Computed values

| Compound | Symmetry | Case | Theory | Calculated E_gap [eV] | experiment |
|---|---|---|---|---|---|
| Sn3Cu2AgS8 | R-3m | on the lattice of Ti3Cu2AgS8 | HSE06 | 0.00 | - |
| cubic Kr | No. 225 | - | DD-r2SCANH | 12.21 | Kr (solid, Fm-3m): band gap = 11.6 eV (single crystal) |